DFT results

Crystal; Symmetry; System; Functional; Remark; Result
TiW8; I4/mmm; -; DFT (r2SCAN); -; "shear modulus 145 GPa; Young's modulus 373 GPa"
mullite-type BiMn2O5; -; v_O (q = 0), O-rich limit; DFT (r2SCAN); -; defect formation energy 3.13 eV
AuK2Zn; R3m; -; rev-vdW-DF2; -; calculated band gap 0.00 eV
(01-11) AgBi2Pt surface; P-3m1; -; DFT (r2SCAN); -; surface energy 0.61 J/m²
(100) Au3Ga2Rb surface; Pnma; -; DFT (r2SCAN); -; work function 3.02 eV
MnO7RuSr3; Cmcm; -; DFT (r2SCAN); -; bulk modulus 131 GPa
ScZr2In; P4/mmm; -; DFT-PBEsol; -; bulk modulus 92 GPa
FeNaO6Se2; Pna21; v_Fe (q = 0), Fe-rich limit; r²SCAN+U; -; defect formation energy 8.22 eV
TaNb3; Fm-3m; (110) surface; DFT (r2SCAN); -; surface energy 2.29 J/m²
Hf3Pb; I4/mmm; -; DFT (r2SCAN); -; calculated band gap 0.00 eV
(21-31) Ti3Zr surface; P63/mmc; -; DFT-PBEsol; -; surface energy 2.10 J/m²
Ta4Pd3Te16; C2/m; (401) surface; r²SCAN+rVV10; -; work function 4.86 eV
Li4SrN2; I41/amd; -; DFT (r2SCAN); -; energy of formation -0.53 eV per atom
Ge4Zr5; Pnma; -; DFT (r2SCAN); -; net moment 0.00 μB per atom
Zn7Ni8TiO16; R-3m; -; r²SCAN+U; the magnetic order is undecided; "largest atomic moment 1.69 μB; magnetisation 0.07 T; size of the spin polarisation at Fermi level 88 %; lead of parallel spins over the best other order -4 meV per magnetic atom"
Ca2O8Ti3; C2/m; -; DFT (r2SCAN); -; "density-of-states mass of the electrons 3.37 mₑ; density-of-states mass of the holes 5.52 mₑ; electrons' least distance to the next band, among the states near their edge 0.09 eV; electron mass in the lightest direction 1.60 mₑ; electron mass in the heaviest direction 6.19 mₑ; distance from the electrons' edge to the other spin's 0.00 eV"
Ba8HfO24Ti7; I4mm; -; hybrid DFT (HSE06); -; "density 6.34 g/cm³; energy above competing phases 6 meV/atom"
Ag2AuBr6; P-1; -; r²SCAN+rVV10; -; energy of formation -0.24 eV per atom
InS3Sc; I41/amd; -; hybrid DFT (HSE06); -; energy of formation -1.39 eV per atom
AlCa4Zn3; Pmm2; -; DFT (r2SCAN); -; net moment 0.00 μB per atom
ZrFe6Ge6; P6/mmm; -; DFT (r2SCAN); -; energy of formation -0.21 eV per atom
CuNiS2; Cmc21; -; r²SCAN+rVV10; -; "density 4.80 g/cm³; energy above competing phases 33 meV/atom; cohesive energy 4.17 eV/atom; states at Fermi level 0.16 per eV per atom"
(001) monoclinic LaO4V surface; -; -; band alignment in G0W0 (on r²SCAN's bands); -; "ionisation energy by G0W0 at the most stable face 8.78 eV; electron affinity by G0W0 at the most stable face 3.06 eV"
LaSc3Te6; P21/c; -; r²SCAN+rVV10; -; bulk modulus 50 GPa
GeNdPd2; Pnma; -; DFT (r2SCAN); -; "shear modulus 37 GPa; Young's modulus 102 GPa"
Al3In2SnSr5; P-6m2; -; DFT (r2SCAN); -; volume 30.0 Å³ per atom
Ga2Te5; I4/m; v_Ga (q = 0), Ga-rich limit; r²SCAN+rVV10; -; defect formation energy 2.87 eV
Bi2SiO5; Cmc21; no spin; DFT (r2SCAN); -; energy of formation -1.99 eV per atom
Ca2InN4P; Pmn21; -; DFT (r2SCAN); -; "depth of the self-trapped hole's level 0.60 eV; hole self-trapping energy 0.15 eV"
(103) MgNi4O8 surface; Imm2; -; r²SCAN+U; may be polar; surface energy 0.98 J/m²
Ca2CoO6W; P21/c; -; r²SCAN+U; -; "shear modulus 72 GPa; Young's modulus 187 GPa"
(131) Au4Si2Y surface; Cmmm; -; DFT (r2SCAN); -; surface energy 0.99 J/m²